Computed values

orthorhombic Cu2ZnSiSe4 (copper zinc silicon selenide) (#31), Mn_Si, 1 out of 4
functional: r2SCAN meta-GGA
total spin moment per cell: 3.074 μ_B
highest spin magnetic moment among all atomic sites: 4.039 μ_B

monoclinic SnVS2Se2 (#6), Bi_Sn (next to 1 S and 5 Se), with 12.5% bismuth
functional: HSE06+D3(BJ)
remark: doubtful: the cells may differ in a second way, such as a distortion that only some of them made, so their differences needn't come from the stated change
total spin moment per cell: 6.801 μ_B
highest spin magnetic moment among all atomic sites: 1.545 μ_B

trigonal BaPb2S3 (barium lead sulfide) (#164), P_S (next to 3 Ba and 3 Pb), with 8.33% phosphorus
functional: HSE06 hybrid DFT
remark: doubtful
total spin moment per cell: 0.250 μ_B
highest spin magnetic moment among all atomic sites: 0.047 μ_B

monoclinic ordered In0.5Ga0.5P0.75As0.25 (#6), Pb_In (site 1 of 4), 1 out of 8
functional: r2SCAN meta-GGA
remark: doubtful
total spin moment per cell: 0.185 μ_B
highest spin magnetic moment among all atomic sites: 0.035 μ_B

calcium titanate-type magnesium aluminium oxide, C_O (next to 3 Al), with 2.5% carbon
functional: r²SCAN+D3(BJ)
total spin moment per cell: 2 μ_B
highest spin magnetic moment among all atomic sites: 1.067 μ_B

rhombohedral AgTaO3 (silver tantalate) (#167), Zr_Ta, 1 out of 8
functional: DFT (PBEsol)
remark: doubtful
total spin moment per cell: 0.461 μ_B
highest spin magnetic moment among all atomic sites: 0.027 μ_B

Rb2Ag2HfS4 (C222), Nb substituting for Hf, 1 in 4
functional: r²SCAN+D3(BJ)-ATM
total spin moment per cell: 1 μ_B
highest spin magnetic moment among all atomic sites: 0.582 μ_B

orthorhombic Li2B2S5 (#63), Bi_S (site 1 of 3), 1 out of 30
functional: r2SCAN meta-GGA
total spin moment per cell: 1 μ_B
highest spin magnetic moment among all atomic sites: 0.174 μ_B

hexagonal perovskite Nb4Ba5O15, Mn_Nb (3-fold site), 1 out of 4
functional: HSE06 hybrid DFT
total spin moment per cell: 2 μ_B

BaMgAsH (P3m1), Ge substituting for As, 1 in 9
functional: r²SCAN+D3(BJ)
total spin moment per cell: 1 μ_B
highest spin magnetic moment among all atomic sites: 0.348 μ_B

thortveitite (Sc2Si2O7) (C2/m), As substituting for Si, 1 in 8
functional: r2SCAN meta-GGA
total spin moment per cell: 1 μ_B
highest spin magnetic moment among all atomic sites: 0.176 μ_B

2H-niobium(IV) selenide (#194), Ru_Nb, 1 out of 8
functional: rVV10
remark: doubtful
total spin moment per cell: 2.506 μ_B
highest spin magnetic moment among all atomic sites: 0.308 μ_B

Ba2CuWO6 (I4/mmm), neutral Ba vacancy, 30-atom cell
functional: r2SCAN meta-GGA
remark: doubtful: the moment doesn't fit the electron count, so bands are partly filled on this k-mesh
total spin moment per cell: 4.591 μ_B
highest spin magnetic moment among all atomic sites: 0.907 μ_B

hexagonal YInO3 (yttrium indate) (#185), Fe_In, 1 out of 6
functional: DFT (PBEsol)
total spin moment per cell: 5 μ_B
highest spin magnetic moment among all atomic sites: 3.787 μ_B

orthorhombic SiO2 (silicon(IV) oxide) (#19), Be_Si (site 2 of 2), with 12.5% beryllium
functional: MVS
total spin moment per cell: 2.002 μ_B
highest spin magnetic moment among all atomic sites: 0.429 μ_B

monoclinic ordered AlTeCl0.5I0.5 (#8), V_Cl^{0}, 36-site supercell
functional: rVV10
total spin moment per cell: 1 μ_B
highest spin magnetic moment among all atomic sites: 0.313 μ_B

tetragonal ordered In0.2Al0.8P0.4As0.6 (#119), Cd_In, 1 out of 5
functional: r2SCAN meta-GGA
remark: doubtful: the moment doesn't fit the electron count, so bands are partly filled on this k-mesh
total spin moment per cell: 0.628 μ_B
highest spin magnetic moment among all atomic sites: 0.045 μ_B

tetragonal CdGeN2 (cadmium germanium nitride) (#122), Ag_Cd, with 6.25% silver
functional: r2SCAN meta-GGA
total spin moment per cell: 1 μ_B
highest spin magnetic moment among all atomic sites: 0.271 μ_B

wolframite-type magnesium molybdate (#13), Ir_Mg, 1 out of 4
functional: r2SCAN meta-GGA
total spin moment per cell: 1 μ_B
highest spin magnetic moment among all atomic sites: 0.226 μ_B

rock-salt lead polonide, Po_Pb^{0}, 32-site supercell
functional: r2SCAN meta-GGA
remark: doubtful
total spin moment per cell: 0.250 μ_B
highest spin magnetic moment among all atomic sites: 0.105 μ_B

tetragonal LuSi2NbO8 (#82), V_Nb^{0}, 48-site supercell
functional: DFT-LDA
total spin moment per cell: 5.001 μ_B
highest spin magnetic moment among all atomic sites: 0.422 μ_B

Sr4HgSn2 (R-3m), Sb substituting for Sn, 1 in 8
functional: r²SCAN+rVV10
remark: doubtful
total spin moment per cell: 1 μ_B

trigonal KBaVF6 (potassium barium vanadium fluoride) (#156), Cu_i^{0}, 27-site supercell
functional: DFT (PBEsol)
total spin moment per cell: 7 μ_B
highest spin magnetic moment among all atomic sites: 1.888 μ_B

tetragonal Rh-Co-Ni-Al compound RhCo2Ni3Al6 (#99), Fe_Rh, 1 out of 4
functional: DFT (PBEsol)
remark: doubtful: the cells may be in different spin or electronic states, so their differences needn't come from the stated change
total spin moment per cell: 0.023 μ_B

scheelite-type ScVO4 (I41/a), Cd substituting for V, 1 in 4
functional: r²SCAN+rVV10
total spin moment per cell: 1 μ_B
highest spin magnetic moment among all atomic sites: 0.714 μ_B

tetragonal Y-Co-Zn compound Y2Co2Zn (#127), V_Co^{0}, 30-site supercell
functional: DFT (PBEsol)
remark: doubtful
total spin moment per cell: 0.790 μ_B

trigonal RuMn2C6N6 (#162), V_Mn^{0}, 30-site supercell
functional: r²SCAN+rVV10
total spin moment per cell: 3 μ_B
highest spin magnetic moment among all atomic sites: 4.396 μ_B

L12 PtFe3, Ta_Fe, 1 out of 24
functional: HSE06 hybrid DFT
total spin moment per cell: 72.85 μ_B
highest spin magnetic moment among all atomic sites: 3.401 μ_B

CdBi2PbO6 (R3), H substituting for O (site 1 of 2), 1 in 24
functional: WC
total spin moment per cell: 1 μ_B
highest spin magnetic moment among all atomic sites: 0.191 μ_B

cubic Cu3N (cuprous nitride) (#221), Si_N, with 11.1% silicon
functional: DFT-LDA
remark: doubtful: the moment doesn't fit the electron count, so bands are partly filled on this k-mesh
total spin moment per cell: 0.583 μ_B
highest spin magnetic moment among all atomic sites: 0.210 μ_B

orthorhombic K2NaAlP2 (potassium sodium aluminum phosphide) (#72), Sr_K, 1 out of 8
functional: DFT (PBEsol)
remark: doubtful: the moment doesn't fit the electron count, so bands are partly filled on this k-mesh
total spin moment per cell: 0.777 μ_B
highest spin magnetic moment among all atomic sites: 0.064 μ_B

graphite (C) (P63/mmc), Co substituting for C (site 1 of 2), 2.08% Co
functional: AK13
remark: doubtful: the moment doesn't fit the electron count, so bands are partly filled on this k-mesh
total spin moment per cell: 0.778 μ_B
highest spin magnetic moment among all atomic sites: 0.157 μ_B